compound	space group	case	theory	remark	binding energy to the dislocation (positive if they attract, charge 0) [eV]	binding energy to the dislocation (positive if they attract, charge -1) [eV]
Si (elemental silicon)	#227	Ru on an interstitial site at the 90° Lomer dislocation, Burgers vector 1/2⟨110⟩, line along ⟨110⟩, glide plane (001), core structure: 5/7 ring, one defect per 15.4 Å of line	HSE06 on r²SCAN geometries	the same calculation in r2SCAN missed its lab check; the crystal between the cell's cores is strongly sheared	0.41	0.93